DFT results

rVV10 run on rhombohedral CrSb3S8 in #166, F_i^0, supercell size: 24 atoms finished: displacement d_max of the most displaced host atom = 0.984 Å
DFT-PBEsol run on tetragonal Ca4Ag3Bi8 in #115, Bi_Ag^0 (site 2 of 3), supercell size: 30 atoms finished: displacement d_max of the most displaced host atom = 0.278 Å
DFT-r2SCAN run on La2AgSi3 in P-6m2, neutral O interstitial, 24-atom cell finished: displacement d_max of the most displaced host atom = 0.192 Å
DFT-r2SCAN run on tetragonal La2ZrRh4Sb3 in #115, Sb_i^0, supercell size: 30 atoms finished: displacement d_max of the most displaced host atom = 2.522 Å
DFT-PBEsol run on trigonal Ba6RhSb2 in #157, N_i^0, supercell size: 27 atoms finished: displacement d_max of the most displaced host atom = 0.687 Å
DFT-r2SCAN run on monoclinic Y4PtGa3 in #8, Ga_i^0, supercell size: 32 atoms (remark: doubtful: the result may have an error that comes from the set-up or the analysis) finished: displacement d_max of the most displaced host atom = 2.888 Å
DFT-r2SCAN run on orthorhombic barium indate in #25, H_i^0, supercell size: 36 atoms finished: displacement d_max of the most displaced host atom = 1.347 Å
DFT-r2SCAN run on tetragonal BaSrCa2Pt in #123, B_i^0, supercell size: 30 atoms finished: displacement d_max of the most displaced host atom = 0.254 Å
DFT-r2SCAN run on rhombohedral Sc8C3Se4O in #166, H_i^0, supercell size: 32 atoms finished: displacement d_max of the most displaced host atom = 0.103 Å
DFT-r2SCAN run on ZnN6 in P1, neutral Cl interstitial, 28-atom cell (remark: doubtful: a reported test of magnetic order or of stability may not show what is said of it) finished: displacement d_max of the most displaced host atom = 1.662 Å
DFT-r2SCAN run on MgIn2HfO6 in R3, neutral H interstitial, 40-atom cell finished: displacement d_max of the most displaced host atom = 0.268 Å
DFT-r2SCAN run on cubic ZrBi in #198, Zr_i^0, supercell size: 32 atoms finished: displacement d_max of the most displaced host atom = 0.592 Å
DFT-r2SCAN run on rhombohedral Mg2STe in #160, Cu_i^0, supercell size: 64 atoms finished: displacement d_max of the most displaced host atom = 0.103 Å
DFT-r2SCAN run on cubic Ti3AuC in #221, Au_i^0, supercell size: 40 atoms finished: displacement d_max of the most displaced host atom = 1.176 Å
DFT-r2SCAN run on orthorhombic HfTi3O8 in #21, O_i^0, supercell size: 36 atoms finished: displacement d_max of the most displaced host atom = 0.715 Å
DFT-r2SCAN run on tetragonal Zr2AuZn in #139, Zr_i^0, supercell size: 32 atoms finished: displacement d_max of the most displaced host atom = 3.656 Å